Calculated properties

r2SCAN meta-GGA predicts that a neutral Cu vacancy in Nb2CuC (P63/mmc) (32-atom cell) has a DOS within ~0.4 eV of EF of 0.614 states/eV per atom.
rev-vdW-DF2 gives ruthenium-site sodium (Na_Ru) in Al3Ru2 (I4/mmm, tetragonal) (1 in every 10 substituted) a DOS within ~0.4 eV of EF of 0.325 states/eV per atom.
DFT-LDA predicts that HfZrTa2Se8 (Cm) has a DOS within ~0.4 eV of EF of 0.422 states/eV per atom.
r2SCAN meta-GGA gives Zr2S (P-3m1) a DOS within ~0.4 eV of EF of 0.432 states/eV per atom, a polycrystalline shear modulus in the Voigt-Reuss-Hill approximation of 53.65 GPa, a VRH Young's modulus of 141.1 GPa, a C11 of 193.7 GPa, a C12 of 80.18 GPa and a C13 of 98.96 GPa.
r2SCAN+D3(BJ)-ATM gives WZrN (P4/nmm, tetragonal) a DOS within ~0.4 eV of EF of 0.854 states/eV per atom.
GGA-PBEsol gives copper-site iron (Fe_Cu) in Cu4ZrYSi4 (P4/mmm, tetragonal) (12.5% Fe-doped) a DOS within ~0.4 eV of EF of 0.323 states/eV per atom, a spin polarisation of the electronic states near the Fermi level of -10.16 % and a maximum local spin moment of 1.242 Bohr magnetons.
rMS-RPBEl gives Ta4Hf3C7 (Cm, monoclinic) a DOS within ~0.4 eV of EF of 0.254 states/eV per atom.
GGA-PBEsol predicts that palladium-site silver (Ag_Pd) in PdRh7 (Fm-3m, cubic) (1 in every 4 substituted) has a DOS within ~0.4 eV of EF of 1.498 states/eV per atom.
r2SCAN+rVV10 gives AlVNb6 (Pm-3, cubic) a DOS within ~0.4 eV of EF of 1.004 states/eV per atom.
optB88-vdW predicts that indium-site thallium (Tl_In) in InLa3O (R-3m, rhombohedral) (1 in every 7 substituted) has a DOS within ~0.4 eV of EF of 0.736 states/eV per atom.
r2SCAN+D3(BJ) gives substitutional lithium (Li_Ru) in hcp ruthenium (1 in every 36 substituted) a DOS within ~0.4 eV of EF of 0.792 states/eV per atom.
r2SCAN-L predicts that a neutral sulfur vacancy (V_S) (site 3 of 10) in W4NbS10 (Cm, monoclinic) (30 atoms per supercell) has a DOS within ~0.4 eV of EF of 0.272 states/eV per atom.
r2SCAN meta-GGA gives Al2AuCuTa8 (P422, tetragonal) a DOS within ~0.4 eV of EF of 0.617 states/eV per atom.
GGA-PBEsol gives aluminum-site silver (Ag_Al) in CsCl-type nickel monoaluminide (1 in every 16 substituted) a DOS within ~0.4 eV of EF of 0.453 states/eV per atom.
GGA-PBEsol gives Pd14FeTa (P4/mmm, tetragonal) a DOS within ~0.4 eV of EF of 1.027 states/eV per atom, a spin polarisation of the electronic states near the Fermi level of -10.05 % and a maximum local spin moment of 3.308 Bohr magnetons.
GGA-PBEsol gives Co substituting for Ni (site 1 of 2) in PtNi2Cu3Al6 (P4mm) (1 in 8) a DOS within ~0.4 eV of EF of 0.279 states/eV per atom.
r2SCAN meta-GGA predicts that a neutral Y vacancy in Mg3Y3RhCuZn (P3) (27-atom cell) has a DOS within ~0.4 eV of EF of 0.702 states/eV per atom.
LAK predicts that Ti2MgO4 (Fd-3m, cubic) has a DOS within ~0.4 eV of EF of 0.428 states/eV per atom, a spin polarisation of the electronic states near the Fermi level of 84.01 % and a maximum local spin moment of 0.861 Bohr magnetons.
GGA-PBEsol gives Zn2Au3Pd7 (Fmmm, orthorhombic) a DOS within ~0.4 eV of EF of 0.722 states/eV per atom.
r2SCAN+SOC gives BiAuSr2 (P4/mmm, tetragonal) a DOS within ~0.4 eV of EF of 0.329 states/eV per atom.
r2SCAN meta-GGA gives scandium-site hafnium (Hf_Sc) in Pt5Sc2Ge (Pbam, orthorhombic) (1 in every 8 substituted) a DOS within ~0.4 eV of EF of 0.546 states/eV per atom.
r2SCAN+rVV10 predicts that chromium-site sodium (Na_Cr) in C11b AlCr2 (I4/mmm, tetragonal) (1 in every 18 substituted) has a DOS within ~0.4 eV of EF of 0.711 states/eV per atom.
r2SCAN+D3(BJ)-ATM predicts that neutral oxygen at an interstitial site (O_i) in Al2ZnPtCa (I4mm, tetragonal) (25 atoms per supercell) has a DOS within ~0.4 eV of EF of 0.404 states/eV per atom.
DFT-LDA gives a neutral selenium antisite on the tin site (Se_Sn) in a sheet of SnMnSe4 (36 atoms per supercell) a DOS within ~0.4 eV of EF of 0.345 states/eV per atom, a spin polarisation of the electronic states near the Fermi level of -16.37 %, a M_tot per cell of 16.41 Bohr magnetons and a maximum local spin moment of 2.731 Bohr magnetons.
vdW-DF predicts that lanthanum-site calcium (Ca_La) in Pd5LaP (P4/mmm, tetragonal) (1 in every 4 substituted) has a DOS within ~0.4 eV of EF of 0.341 states/eV per atom.
HSE06 hybrid DFT gives tantalum-site niobium (Nb_Ta) (site 2 of 3) in Ta3Li2N5 (C2/m, monoclinic) (16.7% Nb-doped) a DOS within ~0.4 eV of EF of 0.107 states/eV per atom.
BEEF-vdW predicts that indium-site mercury (Hg_In) in InCu3Sr2Ge4 (P-4m2, tetragonal) (1 in every 4 substituted) has a DOS within ~0.4 eV of EF of 0.338 states/eV per atom.
GGA-PBEsol predicts that Al4Sc3Y (Im-3m, cubic) has a DOS within ~0.4 eV of EF of 0.495 states/eV per atom, a polycrystalline shear modulus in the Voigt-Reuss-Hill approximation of 41.74 GPa, a VRH Young's modulus of 105.8 GPa, an ω_max(Γ) of the simulation cell of 332.9 cm^-1, an excess enthalpy over a mechanical mixture of Pm-3m YAl and Pm-3m ScAl of 28.23 meV per atom and a νH of 0.268.
HSE06 hybrid DFT gives Ni2MgSbO6 (R3, rhombohedral) a DOS within ~0.4 eV of EF of 0.154 states/eV per atom, a spin polarisation of the electronic states near the Fermi level of 100 % and a maximum local spin moment of 1.563 Bohr magnetons.
r2SCAN meta-GGA gives V11Ti2 (R-3m, rhombohedral) a DOS within ~0.4 eV of EF of 1.240 states/eV per atom.
r2SCAN+SOC predicts that a neutral gallium vacancy (V_Ga) in Ga2ZnCuLa (I-4m2, tetragonal) (25 atoms per supercell) has a DOS within ~0.4 eV of EF of 0.496 states/eV per atom.
r2SCAN meta-GGA predicts that N substituting for C in Sc3C2 (P-3m1) (1 in 14) has a DOS within ~0.4 eV of EF of 0.362 states/eV per atom.